{"compound": "Pt2In3", "space_group": "No. 164", "method": "DFT-PBEsol", "formation energy [eV atom⁻¹]": -0.48}
{"compound": "SrCaPd4Al2", "space_group": "Pmm2", "system": "1 + 1 superlattice", "method": "DFT-PBEsol", "formation energy [eV atom⁻¹]": -0.73}
{"compound": "Co6NiPt", "space_group": "No. 123", "system": "SL with (m, n) = (1, 1)", "method": "MACE-MPA-0 (machine-learned potential)", "formation energy [eV atom⁻¹]": 0.01}
{"compound": "AlYAg2", "space_group": "No. 225", "method": "RPA@r2SCAN", "formation energy [eV atom⁻¹]": -0.35}
{"compound": "BaAt2", "space_group": "No. 164", "method": "r2SCAN+rVV10", "remark": "doubtful: it includes the strain energy of another functional's geometry", "formation energy [eV atom⁻¹]": -1.99}
{"compound": "Hf2Ru2SiGe", "space_group": "No. 187", "system": "SL with (m, n) = (1, 1)", "method": "DFT-HSE06", "formation energy [eV atom⁻¹]": -0.75}
{"compound": "NiRuAl3", "space_group": "No. 67", "system": "SL with (m, n) = (2, 2)", "method": "BEEF-vdW", "formation energy [eV atom⁻¹]": -0.61}
{"compound": "PtGe2 (platinum digermanide)", "space_group": "No. 58", "method": "SevenNet-0 (machine-learned potential)", "formation energy [eV atom⁻¹]": -0.37}
{"compound": "Ta2NiRh", "space_group": "P2/m", "system": "4 + 4 superlattice", "method": "DFT-PBEsol", "formation energy [eV atom⁻¹]": -0.30}
{"compound": "La2FeIrPd2Sb4", "space_group": "No. 99", "system": "SL with (m, n) = (1, 1)", "method": "MACE-MPA-0 (machine-learned potential)", "formation energy [eV atom⁻¹]": -0.75}
{"compound": "Ag2ZnCdInGa", "space_group": "No. 6", "system": "SL with (m, n) = (1, 1)", "method": "DFT-r2SCAN", "formation energy [eV atom⁻¹]": 0.05}
{"compound": "BaSrC4", "space_group": "No. 12", "system": "SL with (m, n) = (2, 2)", "method": "DFT-HSE06", "formation energy [eV atom⁻¹]": -0.03}